r2SCAN + spin-orbit coupling gives O3Y2 (space group P2_1/m) a valence-band spin splitting of 0.00 meV, a valence-band spin-splitting coefficient α of 0.00 eV Å, an energy separation of the spin-split conduction bands of 0.00 meV and a SOC-induced spin-splitting parameter α (conduction band) of 0.00 eV Å. r²SCAN gives HfO4Sr2 (space group P4_2/ncm) a r²SCAN energy gap without spin-orbit interaction of 4.38 eV.